Task: estimate the r²SCAN+rVV10 with PBEsol's Born charges and ε∞ result for SrTiO3 (perovskite, 4 f.u. cell, 1 Ba in place of Sr) ((110) film at 0% biaxial strain, space group Pm, pseudocubic axes a ≤ b, single domain at 0 K and fixed strain) (remark: this method missed its lab check; for one orientation of the dopants; seems to include a switch that may be irreversible; the cell is polar, so this may be a frozen ferroelectric's response; r2SCAN+rVV10 missed a lab check of how strain shifts anatase's soft mode; omits the quantum motion that keeps real SrTiO3 non-polar).
Answer: polarization induced by 1 MV/cm (normal to the film, in the softer sense) 46.97 μC/cm² and energy density stored at 1 MV/cm (normal to the film, in the softer sense) 3.51 J/cm³

Q: What does PBEsol give for perovskite SrTiO3 with 1 Zr for Ti in 4 formula units ((110) film clamped to the lattice of SrRuO3, space group P1, pseudocubic axes a ≤ b, single domain at 0 K and fixed strain) (remark: the same calculation in r2SCAN+rVV10 missed its lab check; for one orientation of the dopants; seems to include a switch that may be irreversible; the cell is polar, so this may be a frozen ferroelectric's response; r2SCAN+rVV10 missed a lab check of how strain shifts anatase's soft mode; omits the quantum motion that keeps real SrTiO3 non-polar)?
A: The polarization induced by 1 MV/cm (normal to the film, in the softer sense) is 23.36 μC/cm² and the energy density stored at 1 MV/cm (normal to the film, in the softer sense) is 5.23 J/cm³.

Q: What does PBEsol give for Zr-doped rutile TiO2 (1 Zr replacing Ti in 8 formula units) ((101) film clamped to the lattice of SnO2, space group P1, the ideal rutile cell's axes, single domain at 0 K and fixed strain) (remark: the same calculation in r2SCAN+rVV10 missed its lab check; for one orientation of the dopants; the cell is polar, so this may be a frozen ferroelectric's response; r2SCAN+rVV10 missed a lab check of how strain shifts anatase's soft mode; undoped rutile TiO2 comes out much too soft)?
A: The polarization induced by 1 MV/cm (normal to the film, in the softer sense) is 11.26 μC/cm² and the energy density stored at 1 MV/cm (normal to the film, in the softer sense) is 5.61 J/cm³.

Q: What does PBEsol give for perovskite SrTiO3 ((111) film clamped to the lattice of BaSnO3, space group Cc, pseudocubic axes a ≤ b ≤ c, single domain at 0 K and fixed strain) (remark: the same calculation in r2SCAN+rVV10 missed its lab check; the cell is polar, so this may be a frozen ferroelectric's response; r2SCAN+rVV10 missed a lab check of how strain shifts anatase's soft mode; omits the quantum motion that keeps real SrTiO3 non-polar)?
A: The polarization induced by 1 MV/cm (normal to the film, in the softer sense) is 2.85 μC/cm² and the energy density stored at 1 MV/cm (normal to the film, in the softer sense) is 1.43 J/cm³.

Q: What does PBEsol give for anatase TiO2 with 1 Zr for Ti in 8 formula units ((101) film at 0% biaxial strain, space group P-42m, the ideal anatase cell's axes, single domain at 0 K and fixed strain) (remark: the same calculation in r2SCAN+rVV10 missed its lab check; r2SCAN+rVV10 missed a lab check of how strain shifts anatase's soft mode)?
A: The polarization induced by 1 MV/cm (normal to the film, in the softer sense) is 6.63 μC/cm² and the energy density stored at 1 MV/cm (normal to the film, in the softer sense) is 3.11 J/cm³.

Q: What does PBEsol give for a SrTiO3-based perovskite alloy with 1 La on the Sr sublattice and 1 Al on the Ti sublattice per 4 formula units (lowest arrangement found, (110) film at -2% biaxial strain, space group Pm, pseudocubic axes a ≤ b, single domain at 0 K and fixed strain) (remark: the same calculation in r2SCAN+rVV10 missed its lab check; for one orientation of the dopants; the cell is polar, so this may be a frozen ferroelectric's response; its symmetry isn't settled; r2SCAN+rVV10 missed a lab check of how strain shifts anatase's soft mode; omits the quantum motion that keeps real SrTiO3 non-polar)?
A: The polarization induced by 1 MV/cm (normal to the film, in the softer sense) is 6.61 μC/cm² and the energy density stored at 1 MV/cm (normal to the film, in the softer sense) is 3.16 J/cm³.

Q: What does LDA give for perovskite SrTiO3 with 1 Hf for Ti in 4 formula units ((001) film clamped to the lattice of SrVO3, space group P4, pseudocubic axes a ≤ b, single domain at 0 K and fixed strain) (remark: the same calculation in r2SCAN+rVV10 missed its lab check; for one orientation of the dopants; the cell is polar, so this may be a frozen ferroelectric's response; r2SCAN+rVV10 missed a lab check of how strain shifts anatase's soft mode; omits the quantum motion that keeps real SrTiO3 non-polar)?
A: The polarization induced by 1 MV/cm (normal to the film, in the softer sense) is 3.56 μC/cm² and the energy density stored at 1 MV/cm (normal to the film, in the softer sense) is 1.79 J/cm³.

Q: What does r²SCAN+rVV10 with PBEsol's Born charges and ε∞ give for an anatase cell of 8 TiO2 units with 1 of its titanium atoms replaced by tin ((101) film at +2% biaxial strain, space group Cm, the ideal anatase cell's axes, single domain at 0 K and fixed strain) (remark: this method missed its lab check; r2SCAN+rVV10 missed a lab check of how strain shifts anatase's soft mode)?
A: The polarization induced by 1 MV/cm (normal to the film, in the softer sense) is 3.75 μC/cm² and the energy density stored at 1 MV/cm (normal to the film, in the softer sense) is 1.86 J/cm³.

Task: estimate the PBEsol result for rs-MgO (16-f.u. supercell, 4 Mg replaced with Be) (one quasi-random cell, (111) film clamped to the lattice of NbN, space group P1, pseudocubic axes a ≤ b ≤ c, single domain at 0 K and fixed strain) (remark: not checked against measurements; the rock-salt cell is probably only metastable; the rock-salt cell is far from its ideal form; for one orientation of the dopants; r2SCAN+rVV10 missed a lab check of how strain shifts anatase's soft mode; r2SCAN+rVV10 misses the rise in permittivity seen in real (Be,Mg)O films).
Answer: polarization induced by 1 MV/cm (normal to the film, in the softer sense) 1.15 μC/cm² and energy density stored at 1 MV/cm (normal to the film, in the softer sense) 0.58 J/cm³

Task: estimate the PBEsol result for Al-doped rutile TiO2 with 2 Al replacing Ti and 1 O vacancy per 16 formula units (lowest arrangement found, (110) film at -1% biaxial strain, space group Fmm2, the ideal rutile cell's axes a ≤ b, single domain at 0 K and fixed strain) (remark: the same calculation in r2SCAN+rVV10 missed its lab check; the rutile cell can't hold a distortion that may lower it; functionals disagree on how polar it is; for one orientation of the dopants; seems to include a switch that may be irreversible; the cell is polar, so this may be a frozen ferroelectric's response; r2SCAN+rVV10 missed a lab check of how strain shifts anatase's soft mode; undoped rutile TiO2 comes out much too soft).
Answer: polarization induced by 1 MV/cm (normal to the film, in the softer sense) 23.64 μC/cm² and energy density stored at 1 MV/cm (normal to the film, in the softer sense) 7.60 J/cm³

Task: estimate the r²SCAN+rVV10 with PBEsol's Born charges and ε∞ result for rutile TiO2 with 2 Al for Ti and 1 O vacancy in 8 formula units (lowest arrangement found, (100) film at -1% biaxial strain, space group P1, the ideal rutile cell's axes, single domain at 0 K and fixed strain) (remark: this method missed its lab check; r2SCAN+rVV10 missed a lab check of how strain shifts anatase's soft mode; undoped rutile TiO2 comes out much too soft).
Answer: polarization induced by 1 MV/cm (normal to the film, in the softer sense) 2.71 μC/cm² and energy density stored at 1 MV/cm (normal to the film, in the softer sense) 1.38 J/cm³

Task: estimate the PBEsol result for the rutile polymorph of TiO2 ((111) film clamped to the lattice of IrO2, space group Cm, the ideal rutile cell's axes a ≤ b, single domain at 0 K and fixed strain) (remark: the same calculation in r2SCAN+rVV10 missed its lab check; functionals disagree on whether it's polar; the cell is polar, so this may be a frozen ferroelectric's response; its symmetry isn't settled; r2SCAN+rVV10 missed a lab check of how strain shifts anatase's soft mode; undoped rutile TiO2 comes out much too soft).
Answer: polarization induced by 1 MV/cm (normal to the film, in the softer sense) 23.00 μC/cm² and energy density stored at 1 MV/cm (normal to the film, in the softer sense) 8.75 J/cm³